Relaxed structures from a DFT study of interstitial H in amorphous In-Ga-Sn-Zn oxide (In:Ga:Sn:Zn = 2:1:1:2)

They can include metastable forms and reference structures, such as a clean host or a free molecule. Learned potentials proposed many of the starting structures, and made any amorphous part.

A periodic cell (Ga10HIn20O85Sn10Zn20, charge -1), relaxed in r2SCAN:
146
Lattice="12.2113 0 0 0 12.2113 0 0 0 12.2113" pbc="T T T"
O 10.071 0.281 0.012
O 1.911 8.018 0.092
Zn 10.615 2.361 0.201
O 4.716 8.245 0.171
Sn 6.106 9.674 0.219
Zn 8.198 0.271 0.598
O 5.018 2.26 0.582
In 5.933 6.468 0.623
O 1.537 5.366 0.686
Sn 1.509 0.455 0.801
Zn 6.939 3.11 0.835
O 7.71 10.694 1.041
In 10.973 10.829 0.995
O 5.079 11.252 1.018
Zn 1.688 9.64 1.31
O 8.441 2.044 1.446
Ga 2.611 6.825 1.373
In 9.107 5.386 1.532
O 11.505 3.418 1.63
O 9.067 7.602 1.573
O 11.991 9.008 1.619
O 6.888 4.87 1.806
O 6.505 8.385 1.883
O 2.041 1.988 2.046
O 4.273 6.27 1.993
Ga 0.21 4.997 2.079
O 12.151 0.138 2.319
O 2.313 11.311 2.251
In 4.013 2.285 2.476
O 10.955 5.983 2.538
O 2.839 8.585 2.575
Zn 4.163 11.178 2.714
O 1.51 6.285 2.905
In 10.649 8.098 2.936
O 9.806 10.282 2.908
In 7.444 10.047 2.969
In 0.039 2.214 3.122
In 4.87 7.89 3.225
Sn 8.591 2.278 3.43
O 4.692 0.654 3.533
O 9.021 4.229 3.489
O 6.603 2.599 3.572
O 7.871 0.041 3.693
O 4.104 3.959 3.67
O 5.251 9.899 3.687
O 10.303 1.412 3.945
In 6.113 4.678 3.867
Ga 1.766 7.885 3.866
O 0.3 4.243 3.982
In 1.174 11.726 4.071
In 2.443 4.985 4.319
O 6.343 6.735 4.33
Sn 9.8 11.679 4.349
O 9.645 7.086 4.501
O 0.167 8.427 4.45
In 10.542 5.145 4.743
Sn 6.19 0.985 4.829
O 1.19 1.565 4.773
O 3.138 7.054 4.818
O 7.805 9.284 4.848
Ga 7.94 7.472 4.968
O 11.592 11.257 5.121
O 2.726 11.102 5.266
Zn 4.59 10.332 5.412
O 7.993 1.735 5.725
O 6.197 4.398 6.009
O 6.044 11.499 5.965
O 2.144 4.301 6.214
O 5.215 1.843 6.325
O 9.126 11.309 6.257
O 9.615 4.134 6.384
In 12.151 8.259 6.492
Sn 1.45 2.378 6.567
Zn 7.766 3.521 6.628
O 11.359 6.255 6.594
Zn 7.444 10.108 6.557
Zn 3.356 7.48 6.693
O 7.965 7.068 6.768
O 3.851 9.321 6.923
Zn 6.366 6.047 7.012
Ga 2.496 10.675 7.055
Ga 8.475 0.624 7.163
Zn 4.553 3.477 7.159
In 11.286 11.248 7.237
O 0.773 0.509 7.29
Zn 0.739 5.254 7.264
O 0.86 9.963 7.27
O 4.473 6.155 7.383
Zn 5.236 0.361 7.541
O 1.511 7.128 7.509
O 10.533 8.991 7.606
O 3.022 2.244 7.714
O 0.135 3.4 7.747
O 10.132 0.98 7.869
In 9.711 6.84 7.862
In 10.242 3.185 8.175
O 6.67 9.669 8.225
O 3.66 11.611 8.238
O 7.075 0.418 8.346
H 0.733 0.636 8.257
O 8.065 3.162 8.615
Zn 4.685 9.779 8.765
O 4.778 4.087 9.034
O 6.754 6.131 9.065
Ga 1.541 7.822 9.223
O 9.902 5.168 9.252
Zn 7.043 8.099 9.341
In 2.822 0.97 9.429
Sn 4.649 6.072 9.385
O 11.663 11.118 9.373
O 9.115 10.896 9.463
O 9.215 7.896 9.636
O 4.878 8.017 9.636
O 2.485 9.394 9.642
Ga 10.397 9.448 9.563
Zn 7.062 1.853 9.727
Zn 7.222 11 9.683
O 4.838 1.528 10.02
O 2.549 6.382 9.983
O 12.186 8.402 9.971
In 10.246 0.299 10.101
O 10.694 2.347 10.13
In 0.657 2.46 10.15
In 7.942 4.785 10.161
Zn 0.946 10.362 10.325
O 0.258 4.559 10.413
O 5.423 10.723 10.632
Sn 4.674 3.397 10.944
Ga 10.807 5.1 10.917
O 2.682 3.428 10.982
Zn 3.464 8.489 11.045
O 6.731 3.375 11.106
Ga 1.881 5.068 11.137
O 7.398 8.869 11.159
O 7.071 0.557 11.252
O 4.743 5.411 11.382
O 3.031 0.336 11.626
O 10.373 9.447 11.596
Sn 5.065 0.286 11.668
O 7.825 6.208 11.806
O 10.771 6.662 11.839
Sn 9.054 7.889 11.78
O 0.256 1.577 11.976
O 9.597 4.148 11.975
Zn 12.109 8.067 11.983
O 0.76 10.912 12.177

A periodic cell (Ga10HIn20O85Sn10Zn20, charge -1), relaxed in HSE06:
146
Lattice="12.2113 0 0 0 12.2113 0 0 0 12.2113" pbc="T T T"
O 10.076 0.265 0.012
O 1.919 8.025 0.108
Zn 10.633 2.356 0.21
O 4.75 8.25 0.167
Sn 6.122 9.682 0.221
Zn 8.198 0.27 0.582
O 5.017 2.279 0.58
In 5.949 6.473 0.611
O 1.53 5.38 0.681
Sn 1.516 0.444 0.816
Zn 6.942 3.122 0.825
In 10.978 10.826 0.999
O 5.073 11.25 0.999
O 7.691 10.707 1.061
Zn 1.68 9.634 1.339
O 8.425 2.037 1.45
Ga 2.611 6.821 1.38
In 9.117 5.383 1.534
O 9.076 7.578 1.548
O 11.546 3.401 1.635
O 11.974 9.009 1.629
O 6.899 4.882 1.808
O 6.518 8.4 1.885
O 4.287 6.287 1.975
O 2.055 1.96 2.065
Ga 0.214 4.99 2.083
O 12.164 0.14 2.332
O 2.312 11.305 2.269
In 4.016 2.288 2.463
O 10.966 5.986 2.507
O 2.827 8.557 2.594
Zn 4.176 11.203 2.702
O 1.526 6.249 2.909
In 10.638 8.08 2.923
O 9.805 10.29 2.915
In 7.439 10.055 2.978
In 0.041 2.212 3.133
In 4.882 7.898 3.195
Sn 8.598 2.278 3.415
O 4.728 0.677 3.518
O 9.063 4.208 3.462
O 6.632 2.616 3.601
O 4.101 3.966 3.644
O 7.872 0.038 3.704
O 5.235 9.893 3.679
O 10.29 1.399 3.926
In 6.1 4.682 3.864
Ga 1.756 7.848 3.877
O 0.274 4.246 3.992
In 1.172 11.748 4.081
In 2.445 4.972 4.327
O 6.332 6.732 4.315
Sn 9.798 11.68 4.35
O 9.621 7.05 4.455
O 0.158 8.384 4.463
In 10.536 5.132 4.746
Sn 6.21 0.99 4.828
O 1.17 1.579 4.788
O 3.112 7.025 4.836
O 7.793 9.268 4.839
Ga 7.933 7.458 4.958
O 11.588 11.276 5.121
O 2.718 11.135 5.276
Zn 4.57 10.348 5.398
O 7.999 1.719 5.73
O 6.04 11.501 5.946
O 6.209 4.405 6.001
O 2.106 4.304 6.203
O 9.129 11.309 6.249
O 5.24 1.84 6.32
O 9.633 4.105 6.372
In 12.146 8.268 6.502
Zn 7.437 10.112 6.544
Sn 1.429 2.393 6.575
Zn 7.779 3.512 6.612
O 11.33 6.278 6.603
Zn 3.339 7.481 6.698
O 7.978 7.046 6.753
O 3.837 9.331 6.916
Zn 6.358 6.049 7.012
Ga 2.494 10.686 7.056
Ga 8.479 0.617 7.165
Zn 4.571 3.458 7.169
Zn 0.709 5.263 7.25
O 0.856 9.979 7.249
In 11.295 11.259 7.235
O 0.758 0.532 7.297
O 4.47 6.174 7.401
Zn 5.239 0.349 7.523
O 1.49 7.14 7.524
O 10.542 8.999 7.617
O 3.021 2.244 7.675
O 0.113 3.408 7.726
O 10.128 0.97 7.875
In 9.703 6.854 7.872
In 10.242 3.175 8.176
O 6.665 9.667 8.221
O 3.649 11.626 8.239
O 7.077 0.415 8.343
H 0.722 0.658 8.258
O 8.073 3.163 8.614
Zn 4.675 9.767 8.761
O 4.769 4.091 9.041
O 6.745 6.135 9.058
Ga 1.544 7.825 9.236
O 9.888 5.165 9.255
In 2.826 1.004 9.41
Sn 4.648 6.071 9.388
Zn 7.025 8.106 9.363
O 11.666 11.121 9.37
O 9.122 10.905 9.486
O 9.215 7.903 9.632
O 4.874 8.008 9.642
Ga 10.396 9.456 9.569
Zn 7.054 1.856 9.723
O 2.49 9.389 9.653
Zn 7.221 11.004 9.666
O 4.824 1.54 10.032
O 2.548 6.383 9.994
O 12.196 8.42 9.981
In 10.264 0.292 10.106
O 10.71 2.329 10.125
In 7.928 4.792 10.139
In 0.664 2.443 10.183
Zn 0.941 10.353 10.341
O 0.255 4.537 10.428
O 5.437 10.726 10.638
Sn 4.678 3.406 10.95
Ga 10.801 5.09 10.914
O 2.698 3.444 11.002
O 6.731 3.388 11.094
Ga 1.874 5.067 11.139
Zn 3.47 8.474 11.06
O 7.411 8.864 11.177
O 7.046 0.576 11.26
O 4.768 5.415 11.372
O 3.031 0.344 11.641
O 10.368 9.441 11.602
Sn 5.055 0.283 11.658
O 7.828 6.203 11.784
O 10.774 6.667 11.802
Sn 9.063 7.876 11.767
O 0.267 1.559 11.993
O 9.62 4.147 12.002
Zn 12.106 8.069 11.989
O 0.76 10.91 12.197

A periodic cell (Ga10HIn20O85Sn10Zn20, charge -1), relaxed in r2SCAN:
146
Lattice="12.2113 0 0 0 12.2113 0 0 0 12.2113" pbc="T T T"
O 10.111 0.343 0.065
O 1.972 8.117 0.138
O 0.679 10.946 0.069
Zn 10.567 2.436 0.184
O 4.838 8.284 0.2
Sn 6.238 9.737 0.251
O 3.282 0.743 0.5
O 5.14 2.449 0.536
In 5.933 6.44 0.532
Zn 8.201 0.321 0.56
O 1.441 5.486 0.598
Zn 6.96 3.192 0.75
Sn 1.347 0.476 0.982
O 7.958 10.706 1.04
In 10.83 10.768 1.094
O 5.372 11.348 1.183
O 8.416 2.087 1.405
Ga 2.598 6.826 1.392
In 9.134 5.368 1.55
O 9.098 7.54 1.493
Zn 1.626 9.63 1.452
O 11.478 3.422 1.595
O 11.942 8.971 1.627
O 6.939 4.927 1.754
O 4.316 6.29 1.939
O 6.654 8.508 1.886
Ga 0.21 4.982 2.037
O 1.743 2.101 2.177
In 3.801 2.227 2.186
O 11.995 0.135 2.413
O 2.192 11.279 2.369
O 10.96 5.969 2.554
O 2.826 8.472 2.668
Zn 4.091 11.302 2.679
O 1.528 6.153 2.865
In 4.939 8.021 3.025
In 10.592 8.089 2.958
In 7.408 10.274 3
O 9.84 10.243 3.051
In 12.077 2.241 3.24
Sn 8.481 2.187 3.428
O 4.002 3.885 3.496
O 9.057 4.127 3.456
O 7.992 0.108 3.64
O 4.475 0.797 3.571
O 6.521 2.639 3.589
O 5.22 10.007 3.608
In 5.941 4.725 3.724
Ga 1.705 7.715 3.902
O 0.254 4.22 4.012
O 10.236 1.487 4.116
In 1.14 11.772 4.194
O 6.21 6.771 4.261
In 2.337 4.74 4.35
O 9.491 7.062 4.439
O 0.133 8.438 4.38
Sn 9.849 11.696 4.454
In 10.507 5.146 4.672
O 1.099 1.6 4.843
O 7.619 9.341 4.835
Ga 7.809 7.541 4.902
Sn 5.841 1.257 4.955
O 2.784 6.737 5.004
O 2.689 10.795 5.101
O 11.605 11.306 5.319
Zn 4.615 10.321 5.378
O 7.75 1.802 5.801
O 6.099 4.41 5.898
O 5.933 11.671 5.918
O 8.976 11.323 6.23
O 2.445 3.974 6.333
O 11.519 6.153 6.287
In 12.182 8.22 6.418
O 4.771 1.923 6.532
O 9.423 4.506 6.498
Zn 7.372 10.205 6.539
Sn 1.462 2.2 6.716
Zn 7.678 3.604 6.651
O 7.834 7.187 6.72
Zn 3.299 7.431 6.682
O 3.863 9.228 6.839
Zn 6.312 6.084 6.891
Ga 2.466 10.686 6.923
Zn 4.418 3.826 7.02
O 1.482 0.217 7.083
Ga 8.541 0.675 7.111
Zn 0.803 5.197 7.153
O 0.013 3.434 7.408
O 4.433 6.09 7.363
O 0.868 9.858 7.385
O 10.273 1.138 7.52
In 9.663 6.532 7.545
In 11.674 11.573 7.472
O 1.465 7.048 7.56
O 10.537 8.461 7.578
Zn 5.361 0.41 7.655
In 10.247 3.19 8.117
O 3.852 11.466 8.071
O 6.723 9.78 8.28
O 7.211 0.388 8.403
O 8.11 3.134 8.575
O 2.136 2.282 8.658
Zn 4.663 9.667 8.658
O 6.757 6.053 8.944
O 4.615 4.053 8.982
O 10.267 10.928 9.036
O 9.926 5.151 9.197
Ga 1.577 7.89 9.18
In 2.67 0.412 9.316
Zn 7.129 8.076 9.26
Sn 4.695 6.054 9.369
Ga 10.507 9.117 9.375
O 0.486 12 9.432
O 9.168 7.813 9.627
O 5.03 7.991 9.629
O 2.614 9.351 9.63
Zn 7.225 1.833 9.771
Zn 7.046 11.024 9.787
O 10.843 2.348 10.031
O 2.636 6.498 10.008
O 0.07 8.61 9.99
O 4.636 1.407 10.104
In 7.969 4.808 10.111
In 0.765 2.68 10.177
O 0.31 4.742 10.262
In 10.924 0.241 10.389
Zn 1.153 10.426 10.449
Ga 10.84 5.196 10.835
O 5.258 10.717 10.793
H 2.72 11.655 10.782
Sn 4.615 3.323 10.863
O 6.742 3.357 10.975
O 7.495 9.149 11.03
O 2.62 3.494 11.126
Ga 1.923 5.193 11.097
Zn 3.574 8.512 11.07
O 7.059 0.442 11.187
O 4.762 5.354 11.326
O 10.364 9.502 11.573
O 7.754 6.322 11.663
O 10.817 6.749 11.739
Sn 9.055 7.95 11.726
Sn 5.009 0.3 11.776
O 0.302 1.489 11.806
O 9.611 4.227 11.898
Zn 12.135 8.142 12.004

A periodic cell (Ga10HIn20O85Sn10Zn20, charge -1), relaxed in HSE06:
146
Lattice="12.2113 0 0 0 12.2113 0 0 0 12.2113" pbc="T T T"
O 10.132 0.337 0.05
O 0.705 10.946 0.095
Zn 10.607 2.443 0.151
O 1.991 8.133 0.159
O 4.875 8.29 0.202
Sn 6.25 9.754 0.261
Zn 8.216 0.322 0.527
O 3.3 0.749 0.52
O 5.122 2.489 0.533
In 5.941 6.435 0.512
O 1.43 5.511 0.579
Zn 6.951 3.208 0.74
Sn 1.372 0.472 0.995
O 7.931 10.733 1.063
In 10.864 10.783 1.11
O 5.353 11.346 1.162
O 8.394 2.083 1.393
Ga 2.603 6.82 1.391
In 9.141 5.377 1.549
O 9.105 7.529 1.48
Zn 1.639 9.624 1.492
O 11.527 3.404 1.577
O 11.949 8.978 1.657
O 6.949 4.941 1.756
O 4.329 6.308 1.913
O 6.672 8.54 1.892
Ga 0.215 4.978 2.018
O 1.771 2.079 2.206
In 3.819 2.235 2.19
O 12.019 0.143 2.405
O 2.2 11.282 2.39
O 10.975 5.969 2.535
O 2.818 8.429 2.714
Zn 4.106 11.332 2.68
O 1.556 6.098 2.851
In 10.582 8.087 2.948
In 4.955 8.034 2.981
In 7.399 10.289 3.01
O 9.845 10.273 3.049
In 12.085 2.239 3.231
Sn 8.495 2.191 3.389
O 9.105 4.11 3.421
O 4.007 3.901 3.487
O 4.546 0.822 3.553
O 6.567 2.668 3.631
O 5.21 10.001 3.602
O 7.967 0.124 3.669
In 5.937 4.731 3.73
Ga 1.668 7.648 3.901
O 0.244 4.208 4.011
O 10.228 1.47 4.07
O 6.196 6.775 4.238
In 1.129 11.795 4.197
In 2.321 4.688 4.356
O 9.471 7.037 4.392
O 0.112 8.396 4.386
Sn 9.835 11.703 4.458
In 10.511 5.141 4.653
O 7.628 9.332 4.823
O 1.066 1.607 4.86
Ga 7.801 7.532 4.88
Sn 5.901 1.243 4.95
O 2.643 6.662 5.075
O 2.688 10.87 5.113
O 11.592 11.334 5.31
Zn 4.588 10.337 5.363
O 7.764 1.785 5.831
O 6.107 4.424 5.902
O 5.939 11.658 5.906
O 8.978 11.326 6.23
O 2.44 3.926 6.333
O 11.512 6.141 6.264
In 12.183 8.2 6.419
O 4.83 1.916 6.511
O 9.438 4.487 6.491
Zn 7.373 10.201 6.529
Zn 7.686 3.592 6.641
Sn 1.421 2.196 6.732
O 7.851 7.155 6.689
Zn 3.266 7.419 6.685
O 3.822 9.226 6.816
Zn 6.304 6.091 6.899
Ga 2.444 10.694 6.919
Zn 4.43 3.801 7.018
O 1.448 0.226 7.09
Ga 8.544 0.664 7.132
Zn 0.799 5.197 7.135
O 12.207 3.436 7.413
O 4.428 6.111 7.374
O 0.846 9.862 7.351
In 9.667 6.493 7.506
In 11.673 11.569 7.469
Zn 5.358 0.39 7.628
O 10.27 1.128 7.554
O 1.432 7.052 7.593
O 10.543 8.405 7.581
In 10.244 3.18 8.138
O 3.83 11.469 8.062
O 6.703 9.766 8.27
O 7.207 0.378 8.412
O 8.119 3.139 8.585
Zn 4.643 9.644 8.627
O 2.099 2.258 8.67
O 6.746 6.064 8.945
O 4.605 4.063 8.984
O 10.295 10.908 9.033
O 9.909 5.159 9.197
Ga 1.572 7.892 9.205
In 2.662 0.405 9.317
Zn 7.124 8.086 9.29
Sn 4.689 6.057 9.366
Ga 10.518 9.096 9.351
O 0.492 11.979 9.441
O 5.016 7.987 9.634
O 2.607 9.352 9.642
O 9.166 7.841 9.651
Zn 7.204 1.841 9.768
Zn 7.017 11.02 9.779
O 10.859 2.332 10.05
O 2.633 6.499 10.011
O 0.066 8.617 10
O 4.629 1.425 10.12
In 7.955 4.824 10.103
In 0.774 2.681 10.204
O 0.295 4.73 10.274
In 10.938 0.226 10.381
Zn 1.146 10.418 10.469
Ga 10.829 5.218 10.832
O 5.261 10.722 10.8
H 2.745 11.693 10.802
Sn 4.611 3.336 10.864
O 6.735 3.378 10.964
O 7.503 9.17 11.05
O 2.624 3.515 11.117
Ga 1.91 5.2 11.088
Zn 3.59 8.516 11.083
O 7.033 0.461 11.193
O 4.772 5.361 11.31
O 7.753 6.342 11.645
O 10.37 9.515 11.627
O 10.817 6.772 11.721
Sn 9.063 7.968 11.729
Sn 5 0.299 11.766
O 0.343 1.478 11.813
O 9.627 4.249 11.913
Zn 12.126 8.167 12.026

A periodic cell (Ga10HIn20O85Sn10Zn20, charge -1), relaxed in r2SCAN:
146
Lattice="12.2113 0 0 0 12.2113 0 0 0 12.2113" pbc="T T T"
O 10.135 0.363 0.145
O 0.578 11.058 0.108
O 2 8.143 0.15
O 4.811 8.246 0.174
Sn 6.188 9.701 0.217
H 0.17 2.359 0.27
O 4.877 2.224 0.461
Zn 10.043 2.446 0.451
O 1.425 5.6 0.46
In 5.883 6.397 0.53
Zn 8.183 0.244 0.566
Sn 1.652 0.439 0.937
Zn 6.715 3.063 0.862
O 7.873 10.659 1.027
In 10.853 10.687 1.047
O 5.242 11.334 1.091
O 8.303 2.028 1.44
O 11.527 3.207 1.422
Ga 2.583 6.819 1.417
O 9.11 7.494 1.508
Zn 1.649 9.572 1.479
In 9.065 5.333 1.625
O 11.977 8.884 1.56
Ga 0.34 4.825 1.827
O 6.869 4.851 1.754
O 4.289 6.249 1.946
O 6.615 8.467 1.868
In 3.431 2.312 2.302
O 2.316 11.156 2.306
O 11.024 5.737 2.441
O 0.106 0.378 2.463
O 1.606 3.526 2.539
O 2.838 8.421 2.723
Zn 4.185 11.281 2.736
O 1.421 6.17 2.825
In 10.703 7.903 2.888
In 7.446 10.177 2.989
O 9.933 10.212 2.963
In 4.933 7.972 3.058
In 12.093 2.36 3.349
Sn 8.433 2.098 3.524
O 6.478 2.552 3.55
O 8.993 4.045 3.477
O 8.045 0.005 3.606
O 4.327 0.804 3.589
O 4.068 3.816 3.651
O 5.269 9.961 3.663
In 5.946 4.679 3.758
Ga 1.681 7.647 3.925
O 10.249 1.424 4.07
In 1.214 11.812 4.164
In 2.221 4.645 4.268
O 6.24 6.742 4.266
O 9.481 6.925 4.306
O 0.091 8.359 4.392
Sn 9.883 11.626 4.412
O 0.013 4.088 4.636
O 1.388 1.655 4.741
In 10.41 5.063 4.79
O 7.748 9.298 4.823
Ga 7.858 7.487 4.884
Sn 5.691 1.286 4.958
O 2.752 6.642 4.991
O 2.676 10.795 5.144
O 11.644 11.282 5.264
Zn 4.588 10.313 5.418
O 7.705 1.782 5.75
O 6.097 4.385 5.919
O 5.888 11.697 5.929
O 9.015 11.296 6.217
O 2.397 4.026 6.337
In 12.11 8.241 6.439
O 11.377 6.198 6.457
Zn 7.386 10.191 6.498
O 4.68 1.943 6.552
O 9.365 4.432 6.574
Zn 3.273 7.428 6.63
Sn 1.515 2.197 6.68
Zn 7.625 3.555 6.713
O 7.882 7.143 6.696
Zn 6.337 6.077 6.885
O 3.818 9.239 6.883
O 1.314 0.217 7.022
Zn 4.357 3.887 6.975
Zn 0.73 5.162 7.019
Ga 2.403 10.723 6.966
Ga 8.512 0.654 7.055
O 4.457 6.131 7.331
In 11.605 11.58 7.432
O 10.235 1.15 7.455
O 1.445 7.095 7.506
O 0.834 9.857 7.457
O 0.087 3.356 7.644
O 10.491 8.591 7.617
Zn 5.313 0.457 7.694
In 9.639 6.597 7.709
In 10.201 3.168 8.129
O 3.777 11.497 8.121
O 6.745 9.749 8.236
O 7.207 0.36 8.363
O 2.29 2.22 8.58
O 8.041 3.106 8.638
Zn 4.672 9.699 8.667
O 4.636 4.085 8.936
O 6.762 6.06 8.957
Ga 1.571 8.008 9.083
O 10.405 11.01 9.127
O 9.853 5.1 9.259
Sn 4.687 6.078 9.336
Zn 7.104 8.073 9.278
Ga 10.512 9.163 9.444
In 2.726 0.42 9.473
O 9.174 7.808 9.622
O 5.015 8.01 9.614
O 0.67 12.066 9.608
O 2.586 9.451 9.69
Zn 7.091 11.006 9.729
Zn 7.155 1.801 9.77
O 4.785 1.411 9.95
In 0.748 2.769 9.877
O 2.632 6.578 9.938
O 10.875 2.33 10.016
O 0.074 8.601 10.027
In 7.896 4.763 10.169
O 0.272 4.778 10.256
In 11.045 0.298 10.499
Zn 1.074 10.372 10.556
O 5.328 10.688 10.692
Sn 4.579 3.311 10.79
Ga 10.794 5.125 10.873
O 2.586 3.515 10.983
Ga 1.932 5.234 10.987
Zn 3.542 8.467 11.045
O 7.488 9.099 11.034
O 6.662 3.323 11.075
O 7.096 0.413 11.173
O 4.706 5.346 11.295
O 2.997 0.038 11.526
O 10.302 9.494 11.539
Sn 5.029 0.273 11.671
O 7.708 6.31 11.683
O 10.787 6.719 11.711
Sn 9.039 7.903 11.734
O 0.539 1.689 11.831
O 9.504 4.221 11.93
Zn 0.009 7.957 11.995

A periodic cell (Ga10HIn20O85Sn10Zn20, charge -1), relaxed in HSE06:
146
Lattice="12.2113 0 0 0 12.2113 0 0 0 12.2113" pbc="T T T"
O 10.157 0.344 0.11
O 2.026 8.141 0.179
O 4.858 8.253 0.177
Sn 6.211 9.721 0.219
O 0.605 11.04 0.161
H 0.196 2.363 0.314
O 4.896 2.235 0.446
Zn 10.071 2.443 0.445
Zn 8.204 0.249 0.53
O 1.434 5.598 0.464
In 5.897 6.389 0.507
Zn 6.737 3.079 0.837
Sn 1.671 0.437 0.958
O 7.867 10.684 1.036
In 10.856 10.668 1.021
O 5.249 11.341 1.083
O 8.318 2.029 1.429
O 11.535 3.21 1.436
Ga 2.595 6.808 1.429
O 9.117 7.469 1.478
Zn 1.646 9.563 1.518
In 9.089 5.322 1.631
O 11.967 8.868 1.563
O 6.884 4.861 1.749
Ga 0.354 4.816 1.834
O 4.316 6.275 1.926
O 6.639 8.511 1.875
In 3.44 2.308 2.293
O 2.319 11.153 2.334
O 11.043 5.75 2.41
O 0.146 0.419 2.475
O 1.605 3.51 2.556
Zn 4.194 11.312 2.729
O 1.447 6.141 2.818
O 2.837 8.389 2.776
In 10.696 7.881 2.873
O 9.945 10.249 2.934
In 4.956 7.997 3.015
In 7.428 10.206 2.992
In 12.09 2.371 3.358
Sn 8.44 2.106 3.495
O 9.029 4.034 3.457
O 8.033 0.019 3.611
O 4.376 0.83 3.585
O 6.506 2.576 3.572
O 4.065 3.838 3.613
In 5.936 4.689 3.748
O 5.258 9.966 3.661
Ga 1.648 7.6 3.932
O 10.238 1.419 4.037
O 6.229 6.75 4.24
In 1.211 11.847 4.165
In 2.209 4.604 4.282
O 9.46 6.897 4.262
O 0.064 8.323 4.4
Sn 9.877 11.639 4.383
O 12.205 4.105 4.62
O 1.343 1.668 4.789
In 10.397 5.06 4.806
O 7.755 9.293 4.802
Ga 7.853 7.483 4.86
Sn 5.731 1.283 4.954
O 2.599 6.578 5.077
O 2.677 10.898 5.176
O 11.633 11.305 5.229
Zn 4.555 10.337 5.405
O 7.714 1.773 5.745
O 6.098 4.402 5.91
O 5.898 11.691 5.914
O 9.028 11.303 6.194
O 2.393 3.982 6.343
In 12.115 8.223 6.449
O 4.742 1.943 6.543
O 11.357 6.197 6.461
Zn 7.392 10.193 6.481
O 9.372 4.407 6.57
Zn 3.237 7.418 6.646
Sn 1.464 2.197 6.718
Zn 7.625 3.549 6.695
O 7.899 7.116 6.665
Zn 6.328 6.086 6.883
O 3.77 9.244 6.858
Ga 8.508 0.651 7.044
Zn 4.36 3.869 6.975
Zn 0.726 5.167 7.01
Ga 2.369 10.749 6.977
O 1.256 0.233 7.069
O 4.451 6.15 7.342
O 0.799 9.876 7.417
In 11.562 11.562 7.378
O 10.221 1.145 7.465
O 0.065 3.37 7.644
O 1.415 7.101 7.554
O 10.507 8.572 7.63
Zn 5.304 0.43 7.667
In 9.637 6.603 7.712
In 10.197 3.163 8.132
O 3.752 11.501 8.129
O 6.722 9.74 8.218
O 7.205 0.352 8.351
O 2.25 2.208 8.607
O 8.045 3.109 8.632
Zn 4.644 9.667 8.629
O 4.626 4.09 8.94
O 6.75 6.065 8.947
Ga 1.574 7.983 9.135
O 10.436 10.997 9.106
O 9.844 5.101 9.257
Sn 4.684 6.074 9.335
Zn 7.09 8.082 9.299
Ga 10.528 9.153 9.449
In 2.735 0.427 9.497
O 9.171 7.816 9.616
O 5.001 8 9.615
O 2.587 9.433 9.703
Zn 7.058 11.008 9.708
O 0.7 12.075 9.686
Zn 7.139 1.804 9.751
In 0.746 2.748 9.928
O 4.782 1.419 9.962
O 10.884 2.311 10.009
O 2.633 6.556 9.956
In 7.886 4.772 10.144
O 0.083 8.608 10.053
O 0.267 4.747 10.287
In 11.036 0.286 10.459
Zn 1.09 10.374 10.586
O 5.342 10.698 10.711
Sn 4.587 3.313 10.789
Ga 10.786 5.124 10.87
O 2.606 3.514 10.991
Ga 1.931 5.215 10.997
O 7.497 9.097 11.047
O 6.665 3.34 11.053
Zn 3.566 8.472 11.065
O 7.086 0.432 11.167
O 4.725 5.343 11.283
O 3.016 0.044 11.538
O 10.286 9.494 11.531
O 7.701 6.317 11.646
Sn 5.037 0.283 11.676
O 10.789 6.73 11.674
Sn 9.043 7.892 11.718
O 0.562 1.703 11.872
O 9.514 4.228 11.941
Zn 0.026 7.937 12.015
